Calculated properties

gaseous WO2(OMe), name: methoxodioxotungsten; binary-encounter-Bethe (BEB) theory on G0W0 levels//ωB97X-D3(BJ) (remark: not checked against measurements); total ionisation cross section σ_ion for 10 eV electrons 0.0476 Å²; total ionisation cross section σ_ion for 12 eV electrons 0.269 Å²; total ionisation cross section σ_ion for 15 eV electrons 1.45 Å²; total ionisation cross section σ_ion for 20 eV electrons 3.99 Å²; total ionisation cross section σ_ion for 30 eV electrons 7.75 Å²; total ionisation cross section σ_ion for 50 eV electrons 11.2 Å²
amorphous mixed oxide of indium, gallium and zinc in the atomic proportions 2:1:3, In atom (bonded to 4 O at 2.04 to 2.12 Å), quenched, defect-free, sample ID 5; LAK on r²SCAN geometries (remark: such values missed their lab check, which had only other elements; a learned potential made the glass; the sign means little, as η is near 1); ¹¹⁵In NQCC (C_Q) -271 MHz